Computed values

Crystal & System & Functional & Remark & Atoms-in-molecules (AIM) charge on that oxygen atom [e] \\
\hline
oxygen interstitial (O_i) in a-InGaZnO₄ quenched at a rate of 3 K/ps & charge -1, with O bonded to Zn at 2.01 Å, Ga at 2.02 Å, Ga at 2.15 Å, Zn at 2.17 Å & r2SCAN & a learned potential made the glass & -1.16 \\